Computed values

1. lone Ru adatom on Ru(0001) capped with one pseudomorphic Mo monolayer: r2SCAN+rVV10 (remark: this method missed its lab check on metal adatoms; the added element's arrangement is assumed) adsorption energy relative to the free atom (negative = bound) -6.308 eV
2. a single Mo adatom on W(110) with Mg in a quarter of its top layer: PBEsol (remark: the same calculation in r2SCAN+rVV10 missed its lab check on metal adatoms; the added element's arrangement is assumed) adsorption energy relative to the free atom (negative = bound) -6.407 eV
3. single Zn adatom on one-layer MoS₂: PBEsol (remark: the same calculation in r2SCAN+rVV10 missed its lab check on metal adatoms) adsorption energy relative to the free atom (negative = bound) -0.158 eV
4. isolated Ru atom adsorbed on Cu(100) covered by two pseudomorphic Co overlayers: PBEsol (remark: the same calculation in r2SCAN+rVV10 missed its lab check on metal adatoms; the added element's arrangement is assumed) adsorption energy relative to the free atom (negative = bound) -6.064 eV
5. single adatom of Ru on the Mo(110) substrate capped with one pseudomorphic Nb layer: PBEsol (remark: the same calculation in r2SCAN+rVV10 missed its lab check on metal adatoms; the added element's arrangement is assumed) adsorption energy relative to the free atom (negative = bound) -7.101 eV
6. a single Mo adatom on Ir(100): PBEsol (remark: the same calculation in r2SCAN+rVV10 missed its lab check on metal adatoms) adsorption energy relative to the free atom (negative = bound) -6.997 eV
7. a single Ru adatom on bare GaN(10-10): r2SCAN+rVV10 (remark: this method missed its lab check on metal adatoms) adsorption energy relative to the free atom (negative = bound) -2.984 eV
8. lone Mo adatom on the Ag-alloyed Ta(110) surface, with Ag in 25% of top-layer sites: r2SCAN+rVV10 (remark: this method missed its lab check on metal adatoms; the added element's arrangement is assumed) adsorption energy relative to the free atom (negative = bound) -4.288 eV